Relaxed structures from a DFT study of these cases:
- an O vacancy with added 2 H near the interface of Al2O3 on cation-terminated In0.5Ga0.5As(001)
- an O vacancy near the interface of Al2O3 on cation-terminated In0.5Ga0.5As(001)

They can include metastable forms and reference structures, such as a clean host or a free molecule. Learned potentials proposed many of the starting structures, and made any amorphous part.

A periodic cell (Al58As48Ga28H4In28O97, charge +4), relaxed in r2SCAN:
263
Lattice="11.849 0 0 0 11.7451 0 0.4268 0.5867 31.418" pbc="T T T"
In 6.549 5.644 0.044
In 0.503 0.08 0.134
Ga 9.087 3.122 0.107
O 7.945 10.624 0.157
Ga 2.688 3.32 0.252
In 11.452 6.603 0.322
In 6.169 0.054 0.486
Ga 2.938 9.159 0.89
Ga 9.018 9.283 0.889
As 4.391 4.764 1.503
As 7.655 1.825 1.672
As 10.252 4.708 1.662
As 1.703 1.696 1.841
As 7.548 7.493 1.752
As 1.561 7.478 1.858
As 10.572 10.796 1.925
As 4.437 10.647 2.015
In 0.055 3.24 3.122
In 5.926 3.293 3.069
Ga 9.034 0.399 3.236
Ga 3.116 6.096 3.195
Ga 8.889 6.092 3.242
In 6.013 8.984 3.291
In 0.105 9.129 3.344
Ga 3.027 0.375 3.401
As 1.689 4.664 4.633
As 7.641 10.576 4.623
As 4.466 1.841 4.718
As 10.313 1.881 4.719
As 7.516 4.661 4.683
As 4.336 7.624 4.728
As 10.291 7.601 4.676
As 1.697 10.588 4.797
In 6.041 0.289 6.113
In 11.893 0.353 6.144
Ga 3.039 3.259 6.144
In 0.096 6.164 6.099
In 5.976 6.17 6.148
Ga 8.96 9.117 6.117
Ga 8.92 3.278 6.165
Ga 3.034 9.122 6.213
As 1.662 1.809 7.616
As 7.583 1.788 7.626
As 4.371 4.729 7.631
As 10.308 4.745 7.608
As 1.641 7.651 7.625
As 7.569 7.674 7.596
As 4.408 10.62 7.624
As 10.298 10.607 7.598
Ga 8.949 6.227 9.037
In 11.886 9.14 9.048
Ga 3.021 0.343 9.053
Ga 8.95 0.33 9.054
In 5.98 3.266 9.064
In 11.9 3.271 9.061
Ga 3.009 6.196 9.057
In 5.973 9.13 9.062
As 4.374 1.815 10.544
As 1.624 4.775 10.537
As 7.572 4.777 10.529
As 4.355 7.665 10.54
As 10.297 7.677 10.544
As 1.616 10.636 10.522
As 7.576 10.607 10.517
As 10.307 1.803 10.551
Ga 2.996 3.31 11.935
Ga 8.957 3.327 11.949
Ga 2.947 9.132 11.922
In 6 0.345 11.951
In 11.884 0.335 12.024
In 5.982 6.24 12.001
In 11.895 6.232 12.015
Ga 8.925 9.152 11.951
As 4.349 10.576 13.345
As 7.615 1.838 13.409
As 1.628 1.894 13.435
As 4.334 4.782 13.444
As 10.296 4.774 13.506
As 7.595 7.724 13.503
As 1.564 7.776 13.525
As 10.239 10.584 13.49
Ga 2.979 0.3 14.692
In 5.953 3.259 14.795
Ga 2.944 6.257 14.849
Ga 8.963 0.4 14.882
Ga 8.946 6.263 14.949
In 5.963 9.229 14.853
In 11.873 3.297 14.966
In 11.704 9.111 15.055
As 4.357 1.691 16.179
As 1.511 10.818 16.236
As 7.648 4.633 16.29
As 4.419 7.692 16.346
As 1.583 4.888 16.391
As 7.305 10.938 16.39
As 10.388 1.708 16.474
As 10.206 7.587 16.763
Ga 3.05 3.258 17.439
Ga 2.754 9.111 17.353
In 5.805 5.858 17.526
Ga 8.778 9.443 17.474
Ga 8.984 3.189 17.788
In 0.458 0.716 18.047
In 6.024 1 18.071
O 4.668 3.987 18.191
O 1.461 8.021 18.183
In 0.338 6.233 18.305
O 1.804 2.294 18.613
O 7.858 1.967 18.749
H 9.761 4.056 18.835
O 2.775 10.047 19.096
H 5.489 9.385 19.227
O 8.634 10.199 19.237
O 4.309 0.765 19.609
Al 1.344 9.002 19.61
O 3.387 5.771 19.704
O 6.077 5.957 19.72
O 0.786 4.703 19.819
Al 4.738 4.724 19.768
O 5.62 10.03 19.938
O 11.511 9.426 19.969
O 11.59 11.895 19.976
Al 1.341 3.075 20.11
Al 10.223 10.715 20.187
Al 3.882 10.884 20.179
Al 8.184 1.659 20.462
O 11.679 6.979 20.453
H 8.003 7.7 20.464
Al 7.401 10.013 20.576
O 11.628 2.568 20.85
O 6.519 1.303 20.911
Al 4.601 1.965 20.911
O 5.433 3.589 20.938
O 2.237 8.24 20.937
Al 3.079 6.735 21.041
O 9.34 0.434 21.066
O 2.895 3.043 21.149
O 7.35 8.104 21.063
Al 0.398 5.572 21.276
Al 6.145 6.628 21.339
O 8.635 3.164 21.39
Al 11.031 8.352 21.388
O 9.484 9.546 21.446
Al 11.578 0.915 21.687
O 3.093 10.568 21.772
Al 10.388 3.296 21.95
Al 6.934 3.681 21.99
O 4.555 6.926 21.998
O 2.038 5.684 22.097
O 7.255 10.902 22.071
O 4.439 0.868 22.319
O 10.954 4.921 22.295
O 1.374 0.96 22.406
O 6.934 5.435 22.368
O 9.957 7.374 22.51
Al 2.156 9.17 22.463
Al 6.191 0.598 22.588
Al 2.841 4.102 22.608
O 0.358 8.982 22.601
Al 8.657 8.528 22.736
Al 9.081 11.306 22.829
O 10.952 11.345 22.846
Al 2.875 11.933 22.995
O 11.015 2.202 23.196
O 6.63 2.452 23.185
O 4.22 4.68 23.527
Al 10.278 6.023 23.596
O 2.92 8.09 23.646
O 1.494 3.709 23.689
O 8.866 1.025 23.846
Al 3.819 6.532 23.811
O 7.594 7.683 23.836
Al 1.106 1.983 23.887
O 8.845 9.863 23.882
Al 11.846 10.212 23.857
O 1.876 10.37 24.044
Al 7.194 5.99 24.103
O 8.905 5.166 24.241
O 2.807 1.292 24.41
O 6.32 12.022 24.374
O 11.767 6.357 24.495
Al 7.377 1.667 24.551
O 5.333 6.735 24.702
Al 1.151 5.105 24.818
Al 10.287 1.627 24.929
Al 2.467 8.985 25.119
O 12.067 1.32 25.229
Al 4.994 4.589 25.224
O 6.759 4.66 25.18
O 2.702 5.831 25.176
Al 8.206 8.886 25.241
O 11.105 9.55 25.289
O 6.41 9.467 25.407
O 9.497 7.519 25.566
O 10.284 3.342 25.742
Al 8.535 4.096 25.709
Al 11.45 7.774 25.776
Al 3.71 1.419 25.95
O 4.609 2.989 25.942
Al 5.441 8.092 25.924
Al 6.118 11.139 25.911
O 7.908 2.44 25.968
O 1.312 8.283 26.206
O 3.787 8.697 26.212
O 9.732 12.192 26.254
O 1.057 4.27 26.361
O 4.581 11.729 26.483
O 8.624 9.658 26.788
Al 10.308 10.485 26.774
Al 0.74 1.005 26.877
O 4.537 5.322 26.887
Al 11.411 3.636 27.133
Al 2.649 5.042 27.087
O 11.17 6.549 27.089
Al 9.403 6.613 27.099
O 6.628 7.387 27.06
O 12.102 11.138 27.119
O 2.393 1.452 27.15
O 8.717 5.012 27.235
O 6.957 12.02 27.221
Al 8.47 1.24 27.394
Al 2.642 8.058 27.629
Al 4.883 3.625 27.745
O 11.521 2.021 27.863
O 1.937 6.418 27.974
Al 5.625 6.296 28.148
Al 7.652 8.78 28.123
O 3.142 3.762 28.237
O 10.855 9.392 28.237
O 4.933 2.033 28.419
O 4.202 7.51 28.411
O 6.061 9.651 28.409
Al 5.46 12.059 28.408
O 8.686 2.646 28.488
O 6.259 4.591 28.476
Al 12.133 6.17 28.503
O 8.891 7.422 28.511
Al 7.996 4.206 28.743
O 11.752 4.459 28.71
O 2.006 9.481 28.694
Al 0.399 10.349 28.669
Al 3.1 1.91 28.799
O 9.291 12.026 28.819
O 3.747 11.862 29.15
Al 10.659 1.307 29.289
Al 10.022 8.438 29.514
Al 5.21 8.532 29.451
O 8.459 9.477 29.57
O 6.247 7.109 29.725
O 11.462 7.162 29.717
Al 3.055 10.44 29.789
Al 8.138 11.147 29.833
O 11.803 11.701 29.765
O 1.704 2.088 29.91
O 6.562 11.977 29.851
Al 0.639 3.503 30.064
O 8.332 4.744 30.433
O 10.888 2.636 30.565
O 4.205 9.346 30.601
H 4.118 3.209 30.684
O 1.513 4.643 31.052
O 10.499 8.816 31.211
O 2.162 10.751 31.259

A periodic cell (Al58As48Ga28H4In28O97, charge +4), relaxed in r2SCAN:
263
Lattice="11.849 0 0 0 11.7451 0 0.4268 0.5867 31.418" pbc="T T T"
In 0.491 0.061 0.064
Ga 9.105 3.085 0.086
O 7.908 10.558 0.13
Ga 2.672 3.277 0.222
In 11.455 6.562 0.278
In 6.157 0.02 0.443
Ga 9.008 9.242 0.844
Ga 2.947 9.126 0.866
As 4.405 4.714 1.498
As 7.67 1.769 1.659
As 10.273 4.67 1.656
As 7.564 7.428 1.735
As 1.714 1.63 1.823
As 1.578 7.426 1.834
As 10.574 10.746 1.897
As 4.453 10.601 2.013
In 0.075 3.185 3.105
In 5.949 3.245 3.059
Ga 9.048 0.339 3.234
Ga 3.142 6.048 3.187
Ga 8.916 6.043 3.238
In 6.039 8.926 3.269
In 0.123 9.075 3.312
Ga 3.038 0.32 3.399
As 1.707 4.615 4.619
As 7.649 10.521 4.621
As 4.472 1.801 4.709
As 10.326 1.835 4.71
As 7.538 4.614 4.68
As 4.355 7.583 4.724
As 10.305 7.568 4.665
As 1.704 10.53 4.79
In 6.059 0.238 6.122
In 0.126 6.115 6.104
Ga 8.982 9.067 6.146
In 11.912 0.304 6.157
Ga 3.059 3.211 6.171
Ga 8.945 3.229 6.187
In 6.009 6.129 6.166
Ga 3.055 9.066 6.236
As 7.592 1.743 7.624
As 1.673 1.765 7.624
As 4.385 4.698 7.629
As 10.328 4.715 7.603
As 1.647 7.609 7.632
As 7.59 7.637 7.614
As 4.417 10.585 7.625
As 10.307 10.571 7.606
Ga 3.04 0.294 9.104
Ga 8.966 0.284 9.102
In 6.007 3.225 9.096
In 11.923 3.233 9.098
Ga 3.033 6.154 9.099
Ga 8.986 6.181 9.089
In 6.006 9.105 9.109
In 11.898 9.098 9.089
As 7.605 4.726 10.535
As 4.389 7.626 10.54
As 1.627 10.591 10.54
As 4.385 1.792 10.557
As 10.316 1.772 10.559
As 1.638 4.744 10.554
As 10.314 7.646 10.58
As 7.579 10.598 10.562
In 6.031 0.365 12.043
Ga 3.018 3.281 11.995
Ga 8.975 3.27 12.021
In 6.043 6.202 12.033
Ga 2.981 9.075 11.962
Ga 8.928 9.11 12.027
In 11.909 0.305 12.068
In 11.938 6.202 12.088
As 4.343 10.572 13.334
As 1.633 1.881 13.466
As 7.602 1.871 13.516
As 4.417 4.729 13.451
As 10.308 4.738 13.521
As 7.595 7.674 13.543
As 10.271 10.559 13.488
As 1.667 7.701 13.561
Ga 3.011 0.303 14.749
Ga 8.936 0.324 14.923
Ga 3.101 6.188 14.928
In 5.902 9.182 14.87
In 5.948 3.288 15.011
In 11.879 3.285 15.034
Ga 9.013 6.219 15.037
In 11.752 9.028 15.04
As 1.505 10.782 16.209
As 4.501 1.496 16.276
As 10.354 1.681 16.445
As 1.848 4.659 16.395
As 7.37 10.761 16.353
As 7.588 4.729 16.49
As 4.459 7.68 16.47
As 10.447 7.433 16.66
Ga 8.886 9.146 17.321
Ga 2.811 9.196 17.44
Ga 3.071 2.853 17.622
Ga 8.881 3.038 17.822
In 6.51 6.703 17.836
In 0.321 0.545 18.052
O 1.461 8.107 18.224
H 7.672 8.133 18.227
H 9.139 11.384 18.22
In 6.015 0.49 18.274
In 1.259 6.053 18.465
O 9.593 10.577 18.514
O 1.639 2.099 18.631
O 7.883 1.62 18.731
O 4.305 3.386 18.913
H 9.62 3.768 18.979
O 2.718 10.147 19.139
O 4.267 0.795 19.565
O 3.225 5.986 19.579
Al 1.328 9.066 19.686
O 0.768 4.546 19.838
Al 4.6 4.883 19.755
O 5.959 6.051 19.756
O 5.683 10.381 19.833
O 11.664 11.812 20.039
Al 1.21 2.895 20.137
O 11.453 9.335 20.165
Al 10.229 10.698 20.217
Al 3.968 10.9 20.178
Al 8.17 1.749 20.487
O 12.06 6.907 20.538
Al 4.424 2.283 20.593
O 6.45 1.932 20.935
O 11.484 2.534 20.876
Al 6.998 10.003 20.931
O 2.325 8.385 20.993
O 9.382 0.558 21.075
Al 2.994 6.798 21.098
O 8.864 9.768 21.064
O 2.686 2.98 21.158
O 5.059 3.951 21.211
Al 0.454 5.406 21.321
O 8.605 3.239 21.418
Al 6.105 6.721 21.422
Al 11.281 8.147 21.463
O 6.927 8.29 21.458
Al 11.445 0.892 21.699
O 3.203 10.664 21.84
Al 6.764 3.678 21.916
Al 10.304 3.318 22.004
O 4.46 6.803 22.028
O 2.087 5.613 22.103
O 7.09 11.362 22.065
O 4.344 1.214 22.161
O 10.919 4.948 22.305
O 1.268 0.94 22.421
O 6.924 5.452 22.361
O 9.922 7.472 22.377
Al 8.445 8.479 22.506
Al 2.239 9.27 22.55
Al 6.029 0.984 22.582
Al 2.925 4.034 22.594
O 0.429 8.928 22.685
Al 8.915 11.377 22.749
O 10.841 11.239 22.764
Al 2.912 12.146 22.843
O 10.952 2.192 23.233
O 6.603 2.615 23.312
Al 10.221 6.122 23.579
O 1.491 3.706 23.666
O 4.176 4.64 23.676
O 2.967 8.109 23.684
O 8.711 9.837 23.659
Al 3.809 6.501 23.845
Al 11.828 10.213 23.839
O 8.797 1.018 23.907
Al 1.05 1.994 23.875
O 7.695 7.606 23.889
Al 7.199 5.95 24.081
O 1.829 10.352 24.105
O 8.928 5.146 24.234
O 2.804 1.315 24.375
O 11.766 6.386 24.435
O 6.124 12.179 24.392
Al 7.322 1.701 24.611
O 5.347 6.749 24.683
Al 1.134 5.107 24.78
Al 10.257 1.605 24.93
Al 8.253 8.877 25.115
Al 2.459 8.993 25.144
O 12.045 1.288 25.22
Al 5.046 4.51 25.243
O 6.795 4.678 25.24
O 2.643 5.876 25.224
O 11.054 9.558 25.263
O 6.412 9.495 25.352
O 9.572 7.493 25.509
O 10.272 3.306 25.747
Al 8.552 4.088 25.693
Al 11.468 7.771 25.741
Al 3.71 1.384 25.914
Al 5.452 8.108 25.865
Al 6.076 11.158 25.853
O 7.894 2.447 26.038
O 4.66 2.923 25.98
O 1.3 8.294 26.234
O 3.791 8.691 26.237
O 1.036 4.26 26.332
O 9.73 12.176 26.271
O 4.559 11.703 26.543
O 8.629 9.614 26.711
Al 10.302 10.461 26.746
Al 0.733 0.982 26.857
O 4.545 5.282 26.875
Al 2.642 5.036 27.038
Al 9.433 6.588 27.041
O 2.389 1.431 27.124
Al 11.41 3.616 27.109
O 11.196 6.527 27.055
O 6.603 7.399 27.052
O 12.097 11.118 27.111
O 8.765 4.978 27.236
O 6.943 11.999 27.192
Al 8.458 1.209 27.382
Al 2.643 8.033 27.623
Al 4.881 3.593 27.753
O 11.539 2.01 27.865
O 1.947 6.391 27.982
Al 7.648 8.751 28.046
Al 5.623 6.272 28.111
O 3.126 3.742 28.213
O 10.841 9.377 28.228
O 8.895 7.392 28.448
O 4.196 7.478 28.428
O 6.074 9.641 28.42
Al 5.424 12.025 28.364
O 4.927 2.016 28.472
O 8.797 2.6 28.536
O 6.289 4.556 28.46
Al 12.14 6.146 28.466
Al 8.035 4.166 28.714
O 11.751 4.439 28.699
O 1.98 9.453 28.71
Al 12.227 10.341 28.658
Al 3.091 1.884 28.765
O 9.25 11.97 28.806
Al 10.568 1.336 29.241
O 3.716 11.838 29.15
Al 5.219 8.505 29.434
Al 10.008 8.398 29.471
O 8.445 9.415 29.539
O 6.243 7.068 29.718
O 11.448 7.117 29.693
O 11.754 11.708 29.747
Al 3.042 10.408 29.776
Al 8.092 11.079 29.79
O 6.534 11.945 29.829
O 1.727 2.078 29.921
Al 0.638 3.48 30.031
O 8.344 4.7 30.428
O 10.893 2.617 30.572
O 4.211 9.324 30.594
H 4.149 3.227 30.679
O 1.488 4.601 31.075
O 10.488 8.765 31.187
O 2.156 10.719 31.264
In 6.984 6.176 31.415

A periodic cell (Al58As48Ga28H4In28O97, charge +4), relaxed in r2SCAN:
263
Lattice="11.849 0 0 0 11.7451 0 0.4268 0.5867 31.418" pbc="T T T"
In 6.556 5.602 -0.001
In 0.513 0.063 0.088
Ga 9.095 3.079 0.067
O 7.917 10.588 0.128
Ga 2.68 3.275 0.225
In 11.452 6.583 0.288
In 6.156 0.037 0.436
Ga 9.006 9.261 0.842
Ga 2.957 9.137 0.876
As 4.406 4.724 1.499
As 10.271 4.674 1.642
As 7.67 1.781 1.661
As 7.567 7.444 1.734
As 1.725 1.643 1.838
As 1.582 7.44 1.841
As 10.576 10.76 1.901
As 4.462 10.617 2.018
In 0.077 3.204 3.105
In 5.953 3.261 3.062
Ga 9.053 0.357 3.238
Ga 3.144 6.059 3.191
Ga 8.922 6.054 3.233
In 6.049 8.943 3.275
In 0.127 9.091 3.319
Ga 3.05 0.333 3.411
As 1.71 4.629 4.626
As 7.657 10.538 4.628
As 4.483 1.818 4.718
As 10.335 1.853 4.714
As 7.546 4.631 4.681
As 4.362 7.598 4.724
As 10.311 7.579 4.667
As 1.712 10.544 4.796
In 6.07 0.259 6.135
In 0.13 6.131 6.114
In 11.922 0.324 6.162
Ga 3.067 3.228 6.178
Ga 8.955 3.249 6.191
In 6.019 6.148 6.169
Ga 3.065 9.08 6.241
Ga 8.992 9.082 6.151
As 1.683 1.782 7.632
As 7.608 1.764 7.632
As 4.398 4.717 7.634
As 10.333 4.733 7.617
As 1.66 7.623 7.637
As 7.599 7.654 7.622
As 4.426 10.601 7.632
As 10.321 10.586 7.609
Ga 3.052 0.313 9.116
Ga 8.983 0.303 9.107
In 6.028 3.254 9.103
In 11.934 3.253 9.108
Ga 3.047 6.173 9.107
Ga 8.989 6.201 9.107
In 6.018 9.126 9.117
In 11.915 9.115 9.095
As 4.412 1.811 10.555
As 10.33 1.788 10.57
As 1.652 4.763 10.562
As 7.608 4.756 10.566
As 4.402 7.646 10.55
As 10.328 7.669 10.588
As 1.638 10.607 10.552
As 7.597 10.618 10.566
Ga 3.045 3.299 11.989
Ga 8.992 3.289 12.033
Ga 3 9.099 11.975
Ga 8.945 9.137 12.034
In 11.913 0.316 12.087
In 6.058 0.394 12.05
In 6.042 6.236 12.072
In 11.949 6.223 12.095
As 4.387 10.585 13.337
As 1.681 1.876 13.443
As 7.628 1.89 13.534
As 10.352 4.731 13.531
As 4.396 4.762 13.474
As 10.253 10.593 13.521
As 1.682 7.719 13.569
As 7.617 7.718 13.566
Ga 3.057 0.314 14.746
In 5.939 9.241 14.921
Ga 8.942 0.366 15.001
In 5.968 3.327 14.995
In 11.98 3.291 15.028
Ga 3.071 6.198 14.981
Ga 8.996 6.191 14.999
In 11.803 9.1 15.021
As 1.551 10.809 16.212
As 4.484 1.591 16.276
As 7.312 10.881 16.448
As 10.448 1.706 16.451
As 1.759 4.765 16.483
As 7.606 4.768 16.478
As 4.484 7.693 16.454
As 10.379 7.528 16.605
Ga 2.778 9.126 17.412
Ga 8.793 9.221 17.399
Ga 3.055 2.975 17.621
Ga 9.054 3.192 17.784
In 6.501 6.723 17.838
In 0.42 0.565 18.097
O 1.502 7.952 18.162
In 0.384 6.181 18.254
H 7.66 8.172 18.268
H 9.043 11.427 18.32
In 5.983 0.88 18.412
O 1.642 2.206 18.635
O 9.468 10.606 18.617
O 8.04 1.852 18.676
H 9.862 4.063 18.801
O 4.421 3.266 18.882
O 2.564 10.093 19.076
O 4.099 0.743 19.567
O 3.494 5.839 19.576
Al 1.314 8.893 19.622
Al 4.82 4.761 19.721
O 0.747 4.708 19.787
O 6.177 5.963 19.77
O 11.549 9.421 19.953
O 5.305 10.074 19.989
Al 1.208 3.059 20.103
Al 3.746 10.853 20.143
O 11.678 11.912 20.069
Al 10.33 10.728 20.203
Al 8.219 1.683 20.427
O 11.728 7.013 20.406
Al 4.353 2.214 20.606
O 6.482 1.385 20.666
O 11.51 2.596 20.85
O 2.301 8.255 20.945
Al 3.121 6.729 20.969
O 9.339 0.448 21.063
O 2.729 3.086 21.127
O 5.363 3.736 21.084
Al 6.542 9.857 21.087
Al 0.397 5.6 21.249
O 8.608 3.21 21.348
Al 10.967 8.357 21.333
O 9.46 9.538 21.285
Al 6.189 6.702 21.398
O 7.089 8.248 21.413
Al 11.511 0.956 21.726
O 3.033 10.636 21.813
Al 10.334 3.349 21.965
Al 6.916 3.758 21.957
O 2.051 5.691 22.027
O 4.542 6.862 22.001
O 4.352 1.14 22.149
O 7.109 11.096 22.12
O 10.956 4.96 22.284
O 1.316 1.041 22.412
O 6.976 5.477 22.399
Al 6.062 0.83 22.462
O 9.906 7.373 22.457
Al 2.123 9.191 22.479
Al 2.817 4.117 22.583
Al 8.533 8.475 22.574
O 0.315 8.952 22.561
Al 9.021 11.3 22.754
O 10.913 11.345 22.845
Al 2.894 12.109 22.851
O 6.693 2.462 23.096
O 10.94 2.233 23.211
O 4.17 4.673 23.557
Al 10.256 6.066 23.58
O 2.911 8.088 23.647
O 1.471 3.737 23.687
O 8.775 9.824 23.739
Al 3.808 6.53 23.776
Al 11.797 10.171 23.821
O 8.829 0.962 23.868
Al 1.091 2.015 23.902
O 7.64 7.643 23.918
Al 7.221 5.972 24.12
O 1.768 10.3 24.085
O 8.929 5.138 24.251
O 6.131 12.143 24.334
O 2.805 1.292 24.384
Al 7.345 1.651 24.506
O 11.758 6.373 24.484
O 5.308 6.717 24.705
Al 1.132 5.119 24.818
Al 10.258 1.603 24.908
Al 2.423 8.966 25.117
O 12.048 1.341 25.227
Al 4.98 4.607 25.213
O 6.753 4.642 25.183
O 2.678 5.839 25.206
Al 8.234 8.876 25.16
O 11.054 9.535 25.274
O 6.391 9.496 25.365
O 9.528 7.501 25.564
Al 8.532 4.067 25.696
O 10.259 3.307 25.769
Al 11.433 7.76 25.769
Al 6.074 11.171 25.832
Al 3.711 1.413 25.916
O 7.885 2.414 25.937
O 4.595 2.993 25.943
Al 5.431 8.107 25.874
O 1.285 8.268 26.238
O 3.765 8.685 26.211
O 9.737 12.179 26.261
O 1.037 4.262 26.359
O 4.566 11.731 26.524
O 8.615 9.635 26.74
Al 10.298 10.463 26.737
Al 0.734 0.987 26.851
O 4.527 5.315 26.895
O 2.387 1.44 27.125
Al 11.404 3.611 27.122
Al 2.639 5.035 27.061
O 11.165 6.51 27.082
Al 9.401 6.585 27.075
O 6.588 7.407 27.059
O 12.095 11.123 27.104
O 8.695 4.992 27.226
O 6.947 11.996 27.179
Al 8.452 1.222 27.356
Al 2.632 8.038 27.616
Al 4.867 3.615 27.732
O 11.541 2.003 27.878
O 1.938 6.394 27.99
Al 5.599 6.293 28.128
Al 7.641 8.77 28.067
O 3.122 3.748 28.233
O 10.845 9.371 28.219
Al 5.435 12.036 28.349
O 4.925 2.024 28.423
O 4.184 7.507 28.43
O 6.069 9.657 28.433
O 8.673 2.621 28.478
O 6.244 4.583 28.484
Al 12.131 6.143 28.481
O 8.876 7.397 28.484
Al 0.391 10.324 28.64
Al 7.978 4.183 28.712
O 11.742 4.435 28.715
O 1.992 9.46 28.707
Al 3.095 1.889 28.763
O 9.268 12.004 28.809
O 3.728 11.85 29.149
Al 10.641 1.274 29.259
Al 5.212 8.523 29.442
Al 10.007 8.412 29.477
O 8.454 9.446 29.545
O 6.229 7.087 29.73
O 11.451 7.129 29.703
Al 3.047 10.422 29.78
Al 8.104 11.113 29.787
O 11.791 11.672 29.758
O 6.541 11.97 29.821
O 1.725 2.068 29.924
Al 0.638 3.472 30.037
O 8.33 4.705 30.424
O 10.887 2.596 30.561
O 4.212 9.34 30.606
H 4.154 3.211 30.687
O 1.492 4.59 31.08
O 10.49 8.783 31.191
O 2.171 10.73 31.273
